We ran GGA-PBEsol on the Au₈Pd(110) surface [I4/mmm] (6.1 Å slab) (remark: doubtful) and found that its density of states N(E) averaged over approximately E_F ± 0.2 eV is 0.340 states/eV per atom.
We ran HSEsol on the Ga₃Ni₂Co(110) surface [P4/mmm] (8.0 Å slab) and found that its density of states N(E) averaged over approximately E_F ± 0.2 eV is 0.267 states/eV per atom.
When the IrV₂Te₆(010) surface [C2/m] (4.0 Å slab) is calculated with HSE, the density of states N(E) averaged over approximately E_F ± 0.2 eV is 0.290 states/eV per atom, the spin polarization around the Fermi energy is 38.77 % and the largest atomic spin magnetic moment is 1.828 Bohr magnetons.
We ran BEEF-vdW on Pd₂Co [Immm] and found that its density of states N(E) averaged over approximately E_F ± 0.2 eV is 1.055 states/eV per atom, its Fermi velocity averaged over the Fermi surface is 2.938 10⁵ m/s, its spin polarization around the Fermi energy is -75.96 %, its Hill-averaged shear modulus G_H is 65.07 GPa, its VRH-averaged elastic modulus E is 171.5 GPa and its largest atomic spin magnetic moment is 2.078 Bohr magnetons.
When the AlAu(001) surface [P4/nmm] (21.0 Å slab) is calculated with TASK, the density of states N(E) averaged over approximately E_F ± 0.2 eV is 0.224 states/eV per atom.
When the (100) surface of Zr2TiSi2 [P4/mbm] (6.8 Å film) is calculated with HISS, the density of states N(E) averaged over approximately E_F ± 0.2 eV is 0.861 states/eV per atom.
When the AlGa₂Pt₂(101̄0) surface [P3̄m1] (11.0 Å slab) is calculated with HSE12, the density of states N(E) averaged over approximately E_F ± 0.2 eV is 0.252 states/eV per atom.
When the Zn₂LaMg₂(100) surface [I4/mmm] (4.3 Å slab) is calculated with LDA, the density of states N(E) averaged over approximately E_F ± 0.2 eV is 1.043 states/eV per atom.
When the Sc₂TeSe(101̄0) surface [R3̄m] (11.4 Å slab) is calculated with HSE, the density of states N(E) averaged over approximately E_F ± 0.2 eV is 0.509 states/eV per atom.
We ran r²SCAN on a (10-10) film of FeGa2Al6 (about 12 Å thick (on the ordered crystal's own axes)) and found that its density of states N(E) averaged over approximately E_F ± 0.2 eV is 0.302 states/eV per atom, its spin polarization around the Fermi energy is 4.39 % and its largest atomic spin magnetic moment is 1.294 Bohr magnetons.
We ran GAM on the IrW(110) surface [P4/mmm] (7.8 Å slab) and found that its density of states N(E) averaged over approximately E_F ± 0.2 eV is 0.958 states/eV per atom.
When the Ga₅Ni₄Ru(110) surface [P4/mmm] (8.3 Å slab) is calculated with HSE, the density of states N(E) averaged over approximately E_F ± 0.2 eV is 0.365 states/eV per atom.
We ran r²SCAN on the (311) surface of chromium (Cr) [Im3̄m] (3.8 Å slab) (remark: doubtful) and found that its density of states N(E) averaged over approximately E_F ± 0.2 eV is 0.690 states/eV per atom, its spin polarization around the Fermi energy is -9.08 % and its largest atomic spin magnetic moment is 3.621 Bohr magnetons.
When the GaCo₃Ti₂(101̄0) surface [P3̄m1] (10.6 Å slab) is calculated with WC, the density of states N(E) averaged over approximately E_F ± 0.2 eV is 0.834 states/eV per atom, the spin polarization around the Fermi energy is 7.86 % and the largest atomic spin magnetic moment is 0.769 Bohr magnetons.
When the ZnRhRuV(110) surface [F4̄3m] (8.4 Å slab) is calculated with r²SCAN, the density of states N(E) averaged over approximately E_F ± 0.2 eV is 0.678 states/eV per atom.
We ran HSE on the L12 Ir₃Ti(311) surface (6.9 Å slab) and found that its density of states N(E) averaged over approximately E_F ± 0.2 eV is 0.574 states/eV per atom.
We ran r²SCAN on the (110) surface of MgSn2 [C2/m] (6.1 Å film) and found that its density of states N(E) averaged over approximately E_F ± 0.2 eV is 0.312 states/eV per atom.
We ran HSE on the (110) surface of Y2AgSe [Cmcm] (3.9 Å film) and found that its density of states N(E) averaged over approximately E_F ± 0.2 eV is 0.947 states/eV per atom.
We ran r²SCAN on Nb₂CaSrO₆ [I4̄2m] and found that its density of states N(E) averaged over approximately E_F ± 0.2 eV is 0.285 states/eV per atom.
When the (100) surface of MgMnPd6 [I4mm] (5.8 Å film) is calculated with AM05, the density of states N(E) averaged over approximately E_F ± 0.2 eV is 0.775 states/eV per atom, the spin polarization around the Fermi energy is 11.72 % and the largest atomic spin magnetic moment is 4.093 Bohr magnetons.
We ran BEEF-vdW on the (100) surface of BaCoAuP [P4/nmm] (3.8 Å film) and found that its density of states N(E) averaged over approximately E_F ± 0.2 eV is 0.399 states/eV per atom and its largest atomic spin magnetic moment is 0.000 Bohr magnetons.
When a film with its surfaces parallel to the (100) planes of InAg₂Mg₂ (ca. 8 Å thick, in the ordered crystal's own setting, outermost Ag sites occupied by Au) is calculated with SCAN+rVV10, the density of states N(E) averaged over approximately E_F ± 0.2 eV is 0.368 states/eV per atom.
We ran HISS on the PtHf₆Se₂(101̄0) surface [P6̄2m] (6.4 Å slab) and found that its density of states N(E) averaged over approximately E_F ± 0.2 eV is 0.723 states/eV per atom.
We ran r²SCAN on the (10-10) surface of NbCoP [P-62m] (15.6 Å film) and found that its density of states N(E) averaged over approximately E_F ± 0.2 eV is 0.966 states/eV per atom.